Task: estimate the r2SCAN+D3(BJ) result for Ca2AgZn2P3 (space group P63/mmc).
Answer: calculated gap between filled and empty levels 0.000 eV

Q: What does TM give for the Cd_Ag defect in AgAuGa2Se4 (space group I-4) (sublattice concentration 1/5)?
A: The calculated gap between filled and empty levels is 0.000 eV.

Task: estimate the HISS result for a (0001)-cut slab of cobalt (around 10 angstroms thick, outermost cobalt swapped out for iron) (remark: doubtful).
Answer: work function 4.7 eV

Q: What does DFT (PBEsol) give for a (100)-oriented surface of In3AsSSe2 (space group Pmn21) (t_film = 8.2 Å)?
A: The electron affinity is 4.4 eV.